Compound	Symmetry	System	Theory	Mean nearest-neighbour (NN) distance of zinc for a coordination number of 4 [Å]	Mean nearest-neighbour (NN) distance of cadmium for a coordination number of 4 [Å]
ordered Hg0.5Zn0.25Cd0.25S	Pm	2 + 2 superlattice	HSE06 hybrid DFT	2.389	2.531